First-principles data

amorphous SiO2 with 4.1 OH per nm², reaction O-H* + (O)2ZrCl2* → (O)3ZrCl* + HCl (later ligand exchange; following O-H* + ZrCl4 → O-ZrCl3* + HCl and then O-H* + O-ZrCl3* → (O)2ZrCl2* + HCl; the grafted Zr is bonded to two O and one OH of the surface), 1.45 nm² cell by r2SCAN+rVV10 (remark: one patch of a glass that a learned potential made) → Bader charge of the reacting O atom at the transition state -1.53 e, Bader charge of the reacting H atom at the transition state 0.36 e, Bader charge of the reacting Zr atom at the transition state 2.59 e, Bader charge of the reacting Cl atom at the transition state -0.33 e
pair of neutral Al and Ga atoms in vacuum, lowest state found, E(AB) − E(A) − E(B) by scalar-relativistic CCSD(T) (remark: not checked against measurements) → interaction energy (0.5 Å apart) 795.8 eV, interaction energy (0.6 Å apart) 469.2 eV, interaction energy (0.7 Å apart) 276.4 eV, interaction energy (0.8 Å apart) 162.7 eV, interaction energy (0.9 Å apart) 99.13 eV, interaction energy (1 Å apart) 63.23 eV
amorphous Al2O3 with 7.2 OH/nm², reaction Mo(CO)6 → Mo(CO)5* + CO at a full inhibitor layer of acetic acid (bound by AcOH + OH* → C2H3O2* + H2O; 5.4 per nm²), 1.11 nm² surface unit cell by optB88-vdW//r2SCAN+rVV10 (remark: not checked against measurements; a surface atom is drawn up, over an unknown barrier; one patch of a glass that a learned potential made; the reference layer relaxed to a lower form; the slab has a lower form) → reaction energy (from the separated reactants to the adsorbed products) 1.01 eV, reaction energy (from the separated reactants to the separated products) 1.25 eV
SiO2 etching by aqueous HF2⁻ plus NH4⁺ (cluster Si(OH)F2-OSiH3, Si-O bond broken), associative route in 1 M pre-associated etchant with 3 extra explicit solvent waters by ωB97M-V/SMD//B3LYP-D4 (remark: this method missed its lab check) → Gibbs energy barrier at 25 °C (largest rise from the reactants or any minimum reached first) 38.2 kJ/mol, log10 of the Eyring rate per bond in s⁻¹ (25 °C, 1 mol/L of preassociated etchant) 6.1
the gas-phase dissociative ionization e⁻ + SiCpCl3 → SiCpCl2 + Cl⁺ + 2 e⁻ by PBE0-D3(BJ)//ωB97X-D3(BJ) (remark: not checked against measurements) → thermochemical threshold energy at 0 K 17.62 eV
[MoO3(C2H4NO2)(C2H5NO2)]⁻(aq), octahedral, singlet, ligand bound by 1 amine N and 2 carboxyl O, protonated at amine N; ligand, in any protonation state: glycinate by B3LYP-D4/C-PCM with 12 explicit outer waters → mean bond length from Mo to the ligand's carboxyl O 2.281 Å, mean bond length from Mo to the ligand's amine N 2.320 Å, mean bond length from Mo to oxo 1.747 Å, number of hydrogen bonds donated to the outer waters 3, number of hydrogen bonds accepted from the outer waters 8
MoSi2 (space group I4/mmm), Au on the Mo site (Au_Mo) by r²SCAN → Bader charge of Au -0.88 e, magnetic moment of Au 0.0 μB, relaxation volume 6.1 Å³, shortest Au-Si distance 2.69 Å, shortest Au-Mo distance 3.23 Å
ML CuInP2S6 (CuInP2S6 prototype), at -1% biaxial strain, in a form with the mobile ion in the middle plane, moved towards the other metal, on the polar form's lattice by r²SCAN (remark: not checked against measurements) → energy relative to the polar form 252.06 meV per 10-atom cell